- amorphous Al2O3 with 7.2 OH per nm², C atom (in a molecule with no bond to the surface; bonded to 2 H and 2 C) of intact adsorbed (2,4-dimethylpentadienyl)(ethylcyclopentadienyl)ruthenium, coverage 0.90 per nm²: r2SCAN ΔSCF on r2SCAN+rVV10 geometries (remark: its lab check passed, but had no case like this; one small patch, and a learned potential made the glass; the surface is metastable, as it has a lower form) core-level C 1s binding energy (from the vacuum level of the adsorbate-free surface, calibrated to one measured line) 289.96 eV
- α-cristobalite SiO2(101) with 4.9 F per nm², C atom (bonded to 3 H and Al; one of 2 alike) of intact adsorbed AlMe2(OiPr), coverage 0.61 per nm²: PBEsol ΔSCF on r2SCAN+rVV10 geometries (remark: its lab check passed, but had no case like this) core-level C 1s binding energy (from the vacuum level of the adsorbate-free surface, calibrated to one measured line) 289.61 eV